{"formula": "acetic acid adsorbed on bare Ge(111), with adatoms and rest atoms (2×2)", "case": "coverage 0.60 per nm², reacted: 1 of its O on 1 Ge, 1 of its C on 1 Ge, inserted into a surface bond, and in the surface 1 Ge-Ge bond opened", "xc": "r2SCAN+rVV10", "remark": "this method missed its lab check; other products may be lower", "reactive adsorption energy from the gas (negative if exothermic) [eV]": -0.55}
{"formula": "MeOH adsorbed on bare anatase TiO2(001)", "case": "coverage 0.78 per nm², reacted: split into CH3O (on Ti) and H (on O), 1 O-H bond opened", "xc": "ωB97M-V//r2SCAN+rVV10", "remark": "the real surface's reconstruction is left out; the surface is metastable, as it has a lower form; other products may be lower", "reactive adsorption energy from the gas (negative if exothermic) [eV]": -2.24}
{"formula": "Hf(NMe2)4 adsorbed on GaN(10-10), with one OH on each top Ga and one H on each top N", "case": "coverage 1.01 per nm², reacted: split into HfC6H18N3 (on O) and C2H7N (with H from the surface, unbound), 1 Hf-N bond opened", "xc": "RPBE-D3//r2SCAN+rVV10", "remark": "not checked against measurements; other products may be lower", "reactive adsorption energy from the gas (negative if exothermic) [eV]": -2.00}